DFT results

r2SCAN run on silicon (space group Fd-3m), decohesion at a (111) layer of aluminum atoms substituting for silicon, 1.95 Al per nm² or 1 per 4 primitive cells of the plane, neutral cell, cut between atomic planes 2.36 Å apart finished: unrelaxed E_sep (opening δ = 2.2 Å) = 2.888 J m-2, unrelaxed W_sep at large separation = 3.033 J m-2
transition-state theory on r²SCAN+rVV10 run on pristine Ru(0001), RuO4 adsorbed on a full inhibitor layer of methanesulfonic acid (bound by MeSO3H → CH3SO3* + ½ H2; 5.7 per nm²), less one molecule per cell,, 1.57 nm² cell (remark: not checked against measurements; with estimated vibrations) finished: activation energy of non-dissociative desorption at 250 °C (Arrhenius) = 3.21 eV, log10 of the pre-exponential for desorption of the adsorbed molecule without reaction, in s⁻¹, at 250 °C = 17.7, log10 of the rate constant for non-dissociative desorption in s⁻¹ at 150 °C = -20.6, log10 of the rate constant for non-dissociative desorption in s⁻¹ at 250 °C = -13.2, log10 of the rate constant for non-dissociative desorption in s⁻¹ at 350 °C = -8.3
LC-ωPBE-D3(BJ)/SMD//B3LYP-D4 run on F⁻-mediated splitting of Si(OH)3-OSiH3 (SiO2 model cluster) at its Si–O bond under aqueous conditions, 6 further explicit waters, etchant at 1 mol/L, associative path (remark: this method missed its lab check) finished: Gibbs free energy of the reactant complex relative to the separated reactants at 25 °C = 4.1 kJ/mol, activation free energy from the separated reactants to the first transition state (Si–F bond formation) at 25 °C = 40.9 kJ/mol, free energy of the adduct intermediate relative to the isolated reactants at 25 °C = 19.9 kJ/mol, Gibbs free energy of TS2 (Si–O bond cleavage) relative to the separated reactants at 25 °C = 66.4 kJ/mol, G_rel of the product complex (25 °C, reference: infinitely separated reactants) = 22.6 kJ/mol
r²SCAN-D4//ωB97X-D3(BJ) run on addition reaction MoO2Br2 + H2 → MoH(O)(OH)Br2 in the gas phase (remark: not checked against measurements) finished: H(products) − H(reactants) at 298 K = 57.3 kJ/mol